DFT results

H6K2LiMn (space group P-3m1) by r²SCAN+rVV10 => magnetic moment 0.20 Bohr magnetons per atom
S8TaTiZr2 (space group P-3m1) by r²SCAN+D3(BJ) => mean atomic volume 20.9 Å^3/atom
CGa2Hf6 (space group P4/mmm), keeping the Ti6Ga2C lattice by rSCAN => electronic density of states near the Fermi level (within about 0.2 eV) 0.573 states/eV per atom
AgAuBr4 (space group C2/m) by SOGGA11 => lowest photon energy hν with α ≥ 10 μm⁻¹ 0.595 eV, reflectance R at λ = 589 nm 24.93 %, real refractive index (589 nm) 2.075, 589 nm extinction coefficient 1.266, real refractive index (193 nm) 2.351, 193 nm extinction coefficient 0.573